SiC in #4, neutral silicon monovacancy, at the Si-rich extreme by r2SCAN => defect formation enthalpy ΔHf 6.27 eV
(010) Mo2CS2 surface in #63 by r2SCAN => specific surface energy 0.07 J/m^2
(113) Pd5Cu2Ga surface in #123 by r2SCAN => specific surface energy 1.60 J/m^2
(110) Mg4NiRh6Bi6 surface in #229, without spin polarization by r²SCAN+rVV10 => specific surface energy 1.01 J/m^2
BaAcSiO3N in P21/c, (11-1) surface by r2SCAN => specific surface energy 1.07 J/m^2
InCl in I-42m by r²SCAN+rVV10 => computed Eg 1.58 eV
(010) MnTaN2 surface in #63 by r²SCAN+rVV10 => specific surface energy 2.31 J/m^2
HfCo3 in #63 by r2SCAN => ΔHf -0.09 eV/atom
(203) Pt2Cu surface in #62 by r²SCAN+rVV10 => specific surface energy 2.05 J/m^2
(001) SrTaN2 surface in #11 by r²SCAN+rVV10 => work function 2.79 eV
Ba2InAs2F in #122 by r²SCAN+rVV10 => density 5.43 g/cc, decomposition energy ΔEd (compound minus competing phases) 101 meV/atom, cohesion energy 4.12 eV/atom
Zr2CO in #166 by r2SCAN => density 6.94 g/cc, cohesion energy 7.30 eV/atom, density of states at the Fermi energy 0.309 per eV per atom
lime (CaO) by TDDFT on the F centre (PBE0, in an embedded cluster) => mean F-center absorption energy (TDDFT) 3.81 eV, lowest F-center absorption energy (TDDFT) 3.81 eV, F-center band splitting (TDDFT) 0.00 eV
(100) CaP2O6N2H6 surface in #14 by r²SCAN+rVV10 => specific surface energy 0.75 J/m^2
K2Cu2HfTe4 in #21 by r2SCAN => magnetic moment per atom 0.00 Bohr magnetons per atom
AgHg in #51 by r2SCAN => ΔHf 0.05 eV/atom